First-principles data

| compound | space group | case | method | remark | result |
|---|---|---|---|---|---|
| Be2Ir4GaAl | R-3m, No. 166 | neutral beryllium vacancy, 32-site supercell | PBEsol | - | density of states within about 0.4 eV of the Fermi level 0.454 states/eV per atom |
| ScInAlAs3 | P3m1 | C substituting for As (next to 3 In and 3 Sc), 8.33% C | PBEsol | - | density of states within about 0.4 eV of the Fermi level 0.273 states/eV per atom |
| HfZr3CN3 | P3m1 | P substituting for C, 1 in 4 | optB88-vdW | - | density of states within about 0.4 eV of the Fermi level 0.274 states/eV per atom |
| Hf2SSeTe2 | P3m1, No. 156 | - | LDA | - | density of states within about 0.4 eV of the Fermi level 0.211 states/eV per atom |
| TaW2C3 | P-6m2, No. 187 | neutral carbon vacancy (next to 6 W), 24-site supercell | r²SCAN | - | density of states within about 0.4 eV of the Fermi level 0.308 states/eV per atom |
| TiPtSe2Te2 | Pm, No. 6 | sulfur at the selenium position (next to 1 Pt and 2 Ti), 1 in every 8 substituted | r²SCAN+D3(BJ) | - | density of states within about 0.4 eV of the Fermi level 0.256 states/eV per atom |
| WMoSi4 | Cmme, No. 67 | - | rev-vdW-DF2 | - | density of states within about 0.4 eV of the Fermi level 0.122 states/eV per atom |
| β-cobalt aluminide | - | - | AM05 | doubtful | density of states within about 0.4 eV of the Fermi level 0.473 states/eV per atom |
| In2GaAs2Sb | P3m1, No. 156 | neutral arsenic antisite on the gallium site, 24-site supercell | r²SCAN | doubtful | density of states within about 0.4 eV of the Fermi level 0.085 states/eV per atom |
| tin antimonide (SnSb) | P63/mmc, No. 194 | - | PBEsol | - | density of states within about 0.4 eV of the Fermi level 0.480 states/eV per atom |
| MgAl3 | Cmmm, No. 65 | neutral aluminum vacancy (next to 8 Al and 4 Mg), 32-site supercell | PBE | doubtful | density of states within about 0.4 eV of the Fermi level 0.384 states/eV per atom |
| KBa2Nb3O9 | P-3m1, No. 164 | tungsten at the niobium position (site 2 of 2), x_W = 11.1% | PBEsol | - | density of states within about 0.4 eV of the Fermi level 0.213 states/eV per atom |
| ZrTiTe4 | - | ultrathin sheet | r²SCAN+SOC | - | density of states within about 0.4 eV of the Fermi level 0.336 states/eV per atom |
| SnCuO2 | P4mm, No. 99 | indium at the copper position, 1 in every 8 substituted | r²SCAN | - | density of states within about 0.4 eV of the Fermi level 0.230 states/eV per atom |
| Ga3AsSb2 | P3m1 | under +3% of biaxial strain in the (0001) plane ({111} on the underlying cubic axes) | LDA | doubtful | density of states within about 0.4 eV of the Fermi level 0.062 states/eV per atom |
| CePd2Si2 | I4/mmm, No. 139 | aluminum at the silicon position, -1.6% biaxial strain in the (001) plane, 1/10 doping | r²SCAN | - | density of states within about 0.4 eV of the Fermi level 0.981 states/eV per atom; spin polarisation near the Fermi level 35.38 %; largest spin moment on one atom 0.664 μB |
| ThCr2Si2-type Ba-122 | - | - | LDA | - | density of states within about 0.4 eV of the Fermi level 0.745 states/eV per atom |
| Fe3Pt4Ni5 | Pmmm, No. 47 | - | LDA | - | density of states within about 0.4 eV of the Fermi level 1.003 states/eV per atom; spin polarisation near the Fermi level -52.97 %; largest spin moment on one atom 3.034 μB |
| WMoN2 | P3m1, No. 156 | oxygen at the nitrogen position (site 4 of 4), x_O = 25% | WC | - | density of states within about 0.4 eV of the Fermi level 0.502 states/eV per atom |
| RuNbO4 | Cmmm, No. 65 | - | r²SCAN | - | density of states within about 0.4 eV of the Fermi level 0.576 states/eV per atom |
| AgCuNiAl | F-43m, No. 216 | - | PBE | - | density of states within about 0.4 eV of the Fermi level 0.412 states/eV per atom |
| In4Sn3Pb | I-42m, No. 121 | aluminum at the lead position, 1 in every 4 substituted | PBEsol | - | density of states within about 0.4 eV of the Fermi level 0.555 states/eV per atom |
| gamma titanium aluminide | - | indium at the aluminum position, 1 in every 16 substituted | r²SCAN | - | density of states within about 0.4 eV of the Fermi level 0.779 states/eV per atom |
| cubic SrTaO3 | - | - | PBE | - | density of states within about 0.4 eV of the Fermi level 0.235 states/eV per atom |